Calculated properties

α-cristobalite SiO2(101) with 4.9 single silanols per nm², reaction In-O-H* + GaMe3 → In-O-GaMe2* + CH4 (next cycle's ligand exchange; following O-H* + InMe3 → O-InMe2* + CH4 and then O-InMe2* + H2O → O-InMe(OH)* + CH4 and then O-InMe(OH)* + H2O → O-In(OH)2* + CH4; the grafted In is bonded to one O and one OH of the surface), 1.63 nm² cell by RPBE//r²SCAN+rVV10 (remark: not checked against measurements; the starting surface has a lower form) => initial-state adsorption energy ΔE$_{ads}$ (negative if energetically favourable) -0.12 eV, ΔE$_{rxn}$ (separated reactants → separated products) -0.65 eV, net energy change from isolated reactants to isolated products at the most favorable site examined -0.73 eV, reaction energy from isolated reactants to adsorbed products (before desorption) -0.60 eV, desorption energy of the gas-phase product -0.06 eV